Computed values

Task: estimate the GFN1-xTB (tight binding) result for ordered Ge0.125Si0.875 (#146).
Answer: density of states within about 0.2 eV of the Fermi energy 0.117 states/eV per atom

Task: estimate the DFT (PBE) result for ordered Ge0.3Si0.7 (#160).
Answer: softest optical mode frequency at q = 0 (negative if unstable) 58.12 cm-1